First-principles data

## Cu2Au2Zn3 (space group R-3m, No. 166)
DFT (r2SCAN) results
volume-normalised absorption cross-section of a small spherical particle in water over 400–700 nm: 24 μm²/μm³
volume-normalised absorption cross-section of a small spherical particle in water over 700–1350 nm: 1.0 μm²/μm³

## Cs2ZrAs2O6 (space group P-3m1, No. 164)
DFT (r2SCAN) results
avg. Bader vol. (Cs): 33.3 Å3
avg. Bader vol. (Zr): 10.3 Å3
avg. Bader vol. (As): 13.9 Å3
avg. Bader vol. (O): 15.9 Å3

## (H5O2)(BF4) (space group P2_1/c, No. 14)
r2SCAN+rVV10 shifted to the HSE06 gap results
direct absorption onset at α = 1 μm⁻¹: 9.39 eV
calculated optical absorption onset relative to Eg: 0.20 eV
direct absorption onset at α = 10 μm⁻¹: 10.78 eV
α_direct at λ = 589 nm: 0.00 per μm
ideal PCE at 0.5 μm absorber thickness (direct transitions only): 0.0 %

## Sr3ZnAl3 (space group C2/m, No. 12)
DFT (r2SCAN) results
C46: 4.6 GPa

## Rb4ScNp3Te8 (space group R-3m), 237Np Mössbauer spectrum
r2SCAN+rVV10 results
Np isomer shift relative to NpAl2: 25 mm/s

## LaIn3Bi2 (space group C2/c, No. 15)
r2SCAN+rVV10 results
volume-normalised absorption cross-section of a small spherical particle in water over 400–700 nm: 12 μm²/μm³
volume-normalised absorption cross-section of a small spherical particle in water over 700–1350 nm: 3.0 μm²/μm³

## Zr7Pt3 (space group P6_3mc, No. 186)
DFT (r2SCAN) results
Zr 4d projected DOS at the Fermi level (states/eV per Zr atom): 1.15
Pt 5d projected DOS at the Fermi level (states/eV per Pt atom): 0.17

## Ba2InSnO6 (space group Fm-3m, No. 225)
DFT (r2SCAN) results
Bader partial charge averaged over Ba sites: 1.59 e
Bader partial charge averaged over In sites: 2.01 e
Bader partial charge averaged over Sn sites: 2.57 e
Bader partial charge averaged over O sites: -1.29 e

## C8H17NO2 (space group P21)
r2SCAN+rVV10 results
avg. Bader vol. (C): 7.8 Å3
avg. Bader vol. (H): 5.9 Å3
avg. Bader vol. (O): 17.2 Å3
avg. Bader vol. (N): 10.0 Å3

## WFe2Pt (space group I-4m2)
DFT (r2SCAN) results
C11: 284 GPa
C12: 230 GPa
C13: 182 GPa
C33: 373 GPa
C44: 105 GPa
C66: 188 GPa

## Ti3O5F (space group P-1, No. 2)
r2SCAN+U results
effective valence band density of states (300 K): 1.9e+20 cm^-3
splitting between the top valence band and the next same-spin band: 0.27 eV
energy offset to the valence-band maximum of the other spin channel: 2.22 eV

## CsAgZrS3 (space group P2_1/m, No. 11)
r2SCAN+rVV10 results
energy spacing of the two uppermost valence bands: 0.35 eV